Simulation summary

intermetallic Co<sub>4</sub>AgFe [#25] was studied in PBEsol+DMFT, where its maximum dynamically screened moment of a d shell in the paramagnetic state equals 2.273 Bohr magnetons and its largest unscreened (instantaneous) d-shell local moment equals 2.606 Bohr magnetons. the magnesium iron tantalum nitride Mg<sub>2</sub>FeTaN<sub>4</sub> [#10] was studied in PBEsol+DMFT (remark: not the ground state), where its maximum dynamically screened moment of a d shell in the paramagnetic state equals 1.009 Bohr magnetons, its largest unscreened (instantaneous) d-shell local moment equals 1.673 Bohr magnetons and its quasiparticle mass enhancement equals 3.533. Within PBEsol+DMFT, TiTaCr2N4 [Pmm2] (at 4.5 GPa) is found to have a maximum dynamically screened moment of a d shell in the paramagnetic state of 1.945 Bohr magnetons and a largest unscreened (instantaneous) d-shell local moment of 2.508 Bohr magnetons. CrO [P42/mmc] (-2.4% biaxial strain in the (001) plane, other dimensions held) was studied in PBEsol+DMFT, where its maximum dynamically screened moment of a d shell in the paramagnetic state equals 3.678 Bohr magnetons and its largest unscreened (instantaneous) d-shell local moment equals 3.777 Bohr magnetons. Within PBEsol+DMFT, intermetallic Mn<sub>2</sub>Ir<sub>5</sub>Rh<sub>5</sub> [#47] is found to have a maximum dynamically screened moment of a d shell in the paramagnetic state of 2.714 Bohr magnetons and a largest unscreened (instantaneous) d-shell local moment of 3.150 Bohr magnetons. Within PBEsol+DMFT, MoOBr<sub>2</sub> [#12] (under biaxial strain of +2.4% in the (100) plane) is found to have a maximum dynamically screened moment of a d shell in the paramagnetic state of 0.300 Bohr magnetons, a largest unscreened (instantaneous) d-shell local moment of 1.735 Bohr magnetons and a quasiparticle mass enhancement of 1.321. Within PBEsol+DMFT, intermetallic Lu<sub>2</sub>ZnNi<sub>2</sub> [#71] ([100] axis strained uniaxially by -4.5%) is found to have a maximum dynamically screened moment of a d shell in the paramagnetic state of 0.038 Bohr magnetons, a largest unscreened (instantaneous) d-shell local moment of 0.990 Bohr magnetons and a quasiparticle mass enhancement of 1.118. intermetallic MnZn [#123] was studied in PBEsol+DMFT, where its maximum dynamically screened moment of a d shell in the paramagnetic state equals 3.247 Bohr magnetons and its largest unscreened (instantaneous) d-shell local moment equals 3.433 Bohr magnetons.